Rh2CuAl8 [C2/m], (010) surface, 20.4 Å film by DFT-LDA => calculated energy gap 0.00 eV
Zr5Ta3Co2Ni2 [Cm] by r2SCAN meta-GGA => atomic volume 17.0 A^3/atom
Ni5Al3 [Pbam], (100) surface, 12.4 Å film by DFT (PBEsol) => surface energy σ 2.43 J/m²
Ba5Nb4O15 [P-3m1], Sc substituting for Ba (site 3 of 3), 1 in 5 by DFT (PBEsol) => energy of substitution 0.40 eV